DFT results

compound, space group, case, theory, remark, WF [eV]
MgHf4N5, -, "thin film exposing the (001) face, slab thickness ca. 9 Å, Miller indices {100} referred to the underlying cubic lattice", DFT (r2SCAN), -, 1.7
GdMn2Si2(100) surface, I4/mmm, 3.9-Å-thick slab, DFT (r2SCAN), -, 4.0
YAu(100) surface, Cmcm, 5.5-Å-thick slab, DFT (PBEsol), -, 3.5
WAl, -, "thin film exposing the (001) face, film thickness ~12 Å, {100}-oriented with respect to the parent cubic axes, Si in place of the outermost Al", optB86b-vdW, -, 4.5
Nb5Cr4Fe(101) surface, P4/mmm, 9.0-Å-thick slab, DFT (PBEsol), doubtful, 3.8
Hf3PtS4Te4, P2/m, "ultrathin sheet, 1 layer thick", r²SCAN+D3(BJ), -, 5.0
Y6Rh5Cu(010) surface, Cmmm, 14.3-Å-thick slab, r²SCAN+SOC, -, 3.4
RuGa2(001) surface, Fddd, 6.5-Å-thick slab, DFT (PBEsol), -, 4.5